DFT results

At the PBE level, TiMoN2 (R-3m) shows a D(E) averaged from about 0.2 eV below to about 0.2 eV above E_F of 0.563 states/eV per atom and a mean magnitude of the group velocity on the Fermi surface of 5.150 10⁵ m/s. According to AM05, Ni2CuZn3 (P4/mmm) has a D(E) averaged from about 0.2 eV below to about 0.2 eV above E_F of 0.352 states/eV per atom.